Computed values

When Ni impurity at the Σ9 (114)[1-10] symmetric tilt grain boundary in face-centered cubic Cu (site of lowest segregation energy, one solute atom per 1.08 nm²) is calculated with r²SCAN, the shortest Ni-Cu distance from the solute is 2.44 Å, the Bader charge of the Ni solute is -0.08 e and the Voronoi volume of the Ni solute is 11.2 Å³.